First-principles data

m-phase Hf0.75Zr0.25O2 (P21/c) with a silicon content of 3.12% of all cations, fully relaxed, single Hf23Zr8SiO64 SQS by PBEsol (remark: not checked against measurements) -> energy relative to the polar Pca21 phase -56.3 meV per formula unit
antipolar orthorhombic (Pbca) Hf0.5Zr0.5O2 with Ge on 6.25% of the cation sites and Ti on 6.25% of the cation sites, stress-free, one quasi-random Hf14Zr14Ge2Ti2O64 cell by r²SCAN (remark: not checked against measurements) -> energy relative to the polar Pca21 phase 28.8 meV per formula unit